PET-MAD-S 1.6 (machine-learned potential) predicts that monoclinic Nb3VB4 (Cm) has a shear modulus (Hill average) of 188.8 GPa, a Young's modulus (Hill average) of 444.4 GPa, a highest zone-centre vibration of the computed cell of 662.0 cm⁻¹, an energy of mixing from NbB and VB in the Cmcm structure of 52.41 meV/atom, a Poisson's ratio (Hill average) of 0.177 and a longitudinal speed of sound in a polycrystal of 8.231 km/s.

HSE06 hybrid DFT gives the (101) surface of Zn2GeTe4 (I-42m) (10.6 Å film) a theoretical smallest direct gap of 1.854 eV.

PET-OMat-S (machine-learned potential) predicts that Ag_Si in epsilon-cobalt monosilicide (1 in every 16 substituted) has a substitution energy of 2.88 eV.

HSE06 hybrid DFT predicts that the (010) surface of orthorhombic OsTe2 (osmium ditelluride) (Pnnm) (12.8 Å thick film) has an ionization energy of 5.03 eV.

MS1 predicts that a (001) film of LaIrGe (about 10 Å thick (on the ordered crystal's own axes), with Y for the outermost La) has a density of states within about 0.2 eV of the Fermi level of 0.499 states/eV per atom.

DFT (PBEsol) predicts that trigonal HfTiN (P3m1) has an elastic constant C44 of 17.28 GPa.

DFT (PBEsol) gives the (110) surface of tetragonal MgIr8 (I4/mmm) (11.5 Å thick film) a surface energy of 3.21 J/m2.

DD-r2SCANH predicts that Sb substituting for Sn in SnS2 (I-42d) (1 in 10) has a theoretical gap between filled and empty levels of 1.491 eV, a net spin moment of the cell of 1 μB and a largest spin moment on one atom of 0.144 μB.

HSE12 predicts that C_i× in trigonal ZrOsAs (P31m) (27-atom simulation cell) has a density of states within about 0.4 eV of the Fermi level of 0.224 states/eV per atom.

r2SCAN meta-GGA gives Cu_i× in tetragonal CaRuO4 (I41) (24-atom supercell, elemental reference states) a formation energy of 0.68 eV.

SCAN+rVV10 predicts that V_Pd× (site 1 of 3) in rhombohedral Yb3Pd4 (R-3) (Pd-rich case, periodic cell with 28 atoms) (remark: doubtful: it includes the strain energy of another functional's geometry) has a formation energy of 1.47 eV.

r2SCAN meta-GGA gives the (100) surface of tetragonal MgMo2Si2 (P4/mbm) (13.2 Å thick film) a density of states within about 0.2 eV of the Fermi level of 0.563 states/eV per atom.

HSE06 hybrid DFT gives tetragonal Cs2YbCl4 (I4/mmm) a volume of 35.7 Å³/atom.

r2SCAN+D3(BJ) predicts that Ag_Zr in monoclinic ZrS3 (zirconium trisulfide) (P21/m) (Ag doping level: 12.5%) has a mean distance from the doped site to its 8 nearest neighbours of 2.770 Å and a change in volume per atom of 1.935 %.

r2SCAN meta-GGA predicts that N_S (site 2 of 2) in rhombohedral CsScS2 (R3m) (1 in every 14 substituted) has a lattice constant a of 3.839 Å, a lattice constant c of 24.05 Å, a mean distance from the doped site to its 3 nearest neighbours of 2.064 Å and a change in volume per atom of -1.637 %.

HSE06 hybrid DFT gives the (110) surface of Ni5Cu (P4/mmm) (3.5 Å film) (remark: doubtful: the cells may be in different spin or electronic states, so their differences needn't come from the stated change) a net magnetic moment of 0.76 μB/atom.

HSE12s predicts that monoclinic Ag4Hg2SiGeS8 (Pm) has an onset of strong absorption (10 per μm) of 3.067 eV, a reflectance at 589 nm of 22.09 %, a refractive index at 589 nm of 2.769, an extinction coefficient at 589 nm of 0.104, a refractive index at 193 nm of 2.434 and an extinction coefficient at 193 nm of 1.375.

DFT (PBEsol) gives Sn_In (site 2 of 2) in orthorhombic In3Al3B2N8 (Cmm2) (1 in every 6 substituted) (remark: doubtful) a net spin moment of the cell of 0.500 μB and a largest spin moment on one atom of 0.056 μB.

HSE03 predicts that the (0001) surface of hexagonal TaCo3 (P63/mmc) (8.2 Å thick film) has a theoretical band gap of 0.00 eV.

r2SCAN meta-GGA gives V_Zn× in tetragonal LiZn2AlO4 (I-42m) (40-atom supercell, elemental reference states) a formation energy of 6.71 eV.

optB88-vdW gives the (11-20) surface of hexagonal NaBC (P63/mmc) (7.0 Å thick film) an electron affinity of 1.70 eV.

HSE06 hybrid DFT gives the (11-20) surface of rhombohedral CoNiCu3 (R3m) (7.4 Å thick film) a density of states within about 0.2 eV of the Fermi level of 0.284 states/eV per atom, a spin polarisation near the Fermi level of 9.46 % and a largest spin moment on one atom of 2.139 μB.

Measurements on SiO2 (amorphous, fused silica) find a band gap of 9.0 eV (298 K). r2SCANh predicts that SiO2 (P1) has a theoretical widest gap near the Fermi level of 7.392 eV and a theoretical gap between filled and empty levels of 7.392 eV.

r2SCAN meta-GGA gives the (010) surface of orthorhombic ZrCoSi (Pnma) (7.6 Å thick film) a density of states within about 0.2 eV of the Fermi level of 0.784 states/eV per atom.